Calculated properties

Within r2SCAN+rVV10, antifluorite K2PtCl6 [Fm-3m] is found to have a mean Bader charge (K) of 0.88 e, a mean Bader charge (Pt) of 1.06 e and a mean Bader charge (Cl) of -0.47 e.